Computed values

r2SCAN run on corundum-type Mg₄Ta₂O₉ finished: optical dielectric constant = 3.59, lattice contribution to the permittivity ε_latt = 8.33, refractive index = 1.89, birefringence δ = 0.019, below-bandgap Fresnel reflectance = 0.096, electronic polarizability = 17.9 Å³ per formula unit
r2SCAN run on Bi2MoO6 (Cmce) (remark: has imaginary modes) finished: optical dielectric constant = 8.02, refractive index = 2.83, birefringence δ = 0.284, below-bandgap Fresnel reflectance = 0.228, electronic polarizability = 20.1 Å³ per formula unit, ω_LO,max = 762 cm⁻¹
r2SCAN run on monoclinic SrMg₂Al₂N₄ (#8) finished: mean phonon frequency ⟨ω⟩ for Sr atoms = 133 cm⁻¹, mean phonon frequency ⟨ω⟩ for Mg atoms = 357 cm⁻¹, mean phonon frequency ⟨ω⟩ for Al atoms = 414 cm⁻¹, mean phonon frequency ⟨ω⟩ for N atoms = 520 cm⁻¹
r2SCAN run on LaGe (Cmcm) finished: thermal pressure coefficient along the a axis at 300 K = 1.7 MPa/K, b-axis thermal pressure coefficient at 300 K = 2.9 MPa/K, c-axis thermal pressure coefficient at 300 K = 2.7 MPa/K